Computed values

At the r2SCAN+rVV10 level, Cr(CO)6 on mono-H-terminated Si(100)-(2×1), both dimer atoms carrying one H each (coverage 0.85 per nm², intact) (remark: not checked against measurements) shows an adsorption energy E_ads (negative = exothermic) of -0.40 eV.
At the ωB97M-V//r2SCAN+rVV10 level, MoF6 adsorbed on chlorinated rutile TiO2(110), with 2.6 terminal Cl and 2.6 bridging Cl per nm² (coverage 0.87 per nm², intact) (remark: not checked against measurements; depends on the slab's thickness) shows an adsorption energy E_ads (negative = exothermic) of -0.82 eV.
At the r2SCAN+rVV10 level, dimethylaminosilane (DMAS) adsorbed on a bare Ta(110) slab (coverage 0.81 per nm², intact) (remark: this method missed its lab check; at best metastable, as a reacted form is lower in r2SCAN+rVV10) shows an adsorption energy E_ads (negative = exothermic) of -3.20 eV.
According to rev-vdW-DF2, Si2H6 adsorbed on I-precovered (5.2 nm⁻²) Si-terminated NbSi2(10-12) (1.53 nm² cell) (remark: this method missed its lab check on clean surfaces; the surface itself rearranges; an adsorbed state may be short-lived) has an E_ads (negative if bound) of -0.44 eV.
According to rev-vdW-DF2//r2SCAN+rVV10, MoF6/a-Al2O3 (7.2 F nm⁻²) (coverage 0.90 per nm², intact) (remark: not checked against measurements; one small patch, and a learned potential made the glass; the surface is metastable, as it has a lower form; at best metastable, as a reacted form is lower in r2SCAN+rVV10) has an adsorption energy E_ads (negative = exothermic) of -0.57 eV.
According to rev-vdW-DF2, WO2* on W(110) (remark: this method missed its lab check) has an E_ads (negative if bound) of -6.42 eV and a reaction energy of formation from solid tungsten, gaseous H2O and gaseous H2 of -2.10 eV.
According to ωB97M-V//r2SCAN+rVV10, AlCl adsorbed on hydroxylated α-cristobalite SiO2(101) with 4.9 single Si–OH groups per nm² (coverage 0.61 per nm², intact) (remark: the same calculation in r2SCAN+rVV10 missed its lab check; at best metastable, as a reacted form is lower in r2SCAN+rVV10) has an adsorption energy E_ads (negative = exothermic) of -0.63 eV.
At the ωB97M-V//r2SCAN+rVV10 level, H2S on amorphous Si3N4 bearing F and NH at 4.3 and 4.3 per nm², respectively (coverage 0.86 per nm², intact) (remark: not checked against measurements; one small patch, and a learned potential made the glass; the surface is metastable, as it has a lower form) shows an adsorption energy E_ads (negative = exothermic) of -0.39 eV.